Computed values

HSE06 hybrid DFT predicts that an added W atom (bonded to 6 O at 1.77 to 2.12 Å; 2.7 Å into the amorphous InGaZn4O7 from the interface) at W on Zn's site with added H (charge +5; 1.9 Å into the amorphous InGaZn4O7 from the interface) in a stack of amorphous Al2O3 on an amorphous InGaZn4O7 substrate (remark: one small model of the interface; includes a wider rearrangement of the stack; an unsure alignment) has a ground-state intrinsic atomic orbital charge q_IAO of W of 1.98 e.